α-cristobalite SiO2 (101) with silanol number α_OH = 4.9 nm⁻² (single silanols), Cl atom (in Cl3H2Hf2O3; bonded to Hf; accepting an H bond from O; one of 3 alike) of the adsorbed product of the step Hf-O-H* + HfCl4 → Hf-O-HfCl3* + HCl (earlier: HfCl4 binds at O-H and loses Cl as HCl, then H2O replaces the grafted group's Cl with OH, releasing HCl (three times)), adsorbed at a surface density of 0.61 × 10¹⁴ per cm² by r2SCAN ΔSCF on r2SCAN+rVV10 geometries (remark: not checked against measurements; the product may have lower forms) -> Cl 2p3/2 core-level shift (CLS) from the line of Cl bound to Hf in gas-phase HfCl4 -1.42 eV, ΔBE_initial(Cl 2p3/2) vs. Cl bonded to Hf in HfCl4(g) -0.75 eV, screening term in ΔE_B(Cl 2p3/2) relative to Hf-bound Cl in HfCl4(g) -0.67 eV
gaseous MgCl(NCO), name: chloro(isocyanato)magnesium by ωB97M-V//ωB97X-D3(BJ) -> positive-ion energy change on relaxing from the neutral's geometry -0.24 eV, ΔE_relax (anion, neutral geometry → anion geometry) -0.59 eV
aqueous-phase ligand exchange [Mg(H2O)6]²⁺ + C2H3O2⁻ → [Mg(C2H3O2)(H2O)5]⁺ + H2O, ligand, in any protonation state: acetate by LC-ωPBE-D3(BJ)/SMD//B3LYP-D4 with no outer waters (remark: the same calculation in ωB97M-V/SMD missed its lab check; the method's mean absolute error on like measurements is 8.8 log units) -> common logarithm of the equilibrium binding constant at 25 °C 6.2
a-In–Ga–Zn–O with cation ratio In:Ga:Zn = 3:1:2, O atom (bonded to 3 In and 1 Zn; 3.01 Å from the defect) at an O vacancy holding two H (charge +2; as one H on metal and a hydroxyl; the missing O was bonded to 2 In and 1 Ga; nearest metals In at 2.1 Å, In at 2.4 Å, Ga at 2.4 Å, Ga at 3.2 Å and Zn at 3.5 Å) by DFT (r2SCAN) (remark: such values missed their lab check; a learned potential made the glass) -> ¹⁷O quadrupolar coupling constant C_Q -2.59 MHz, electric-field-gradient (EFG) asymmetry η 0.27
reduction half-reaction [MnCl2(H2O)4]⁺ + e⁻ → [MnCl2(H2O)4] in water by r2SCAN-D4/SMD//B3LYP-D4 with no outer waters and a literature proton hydration energy (remark: the same calculation in ωB97M-V/SMD missed its lab check; the method's mean absolute error on like measurements is 0.26 V) -> standard reduction potential E° versus the standard hydrogen electrode 0.97 V
initially bare monoclinic HfO2(-111), then modified (O replaced by 2 Br: 3.1 per nm²), recoil ejection of Br from the surface, outward normal impulse on an outermost bromine atom bound to 1 surface hafnium atom, 1.31 nm² simulation cell at 0 K by RPBE on r2SCAN geometries (remark: not checked against measurements) -> vertical dissociation energy for removing a neutral bromine atom at fixed geometry 4.31 eV
adsorbed MoO2 on the Mo–Si-terminated t-MoSi2(110) surface (t = tetragonal) by rev-vdW-DF2 (remark: this method missed its lab check on binding energies) -> G_ads (harmonic), 10 Pa, 200 °C -4.08 eV, G_ads (harmonic), 10 Pa, 300 °C -3.80 eV, G_ads (harmonic), 10 Pa, 400 °C -3.52 eV
surface decomposition of SiBrCl3* to SiCl3* + Br* on the Si termination of NbSi2(10-12) by harmonic transition-state theory on optB88-vdW//rev-vdW-DF2 (remark: the same calculation in rev-vdW-DF2 missed its lab check on barriers) -> log10 k_fwd (s⁻¹) at 200 °C 8.4, log10 k_fwd (s⁻¹) at 300 °C 9.1, log10 k_fwd (s⁻¹) at 400 °C 9.6, log10 of the reverse rate coefficient in s⁻¹ per surface site at 300 °C, for unit coverages of the reacting species -1.5, log10 of the probability of reaction per surface impingement from the gas at 300 °C -3.0